First-principles data

## isolated neutral Ca–Te atom pair, sign convention: + for a positive Te end, state: lowest found
scalar-relativistic r²SCAN results
dipole moment at a separation of 2 Å: -6.50 D
dipole moment at a separation of 2.2 Å: -8.17 D
dipole moment at a separation of 2.4 Å: -9.37 D

## Mo((CH3)3CNH2)((CH3)3CN)N adsorbed on Mo/N-terminated β-Mo2N(001)
rev-vdW-DF2 results
net adsorbate charge (Bader partitioning of the electron density): -0.75 e
ΔΦ upon adsorption (1 adsorbate per 1.62 nm²): -1.01 eV
maximum harmonic vibrational wavenumber of the adsorbate: 3336 cm-1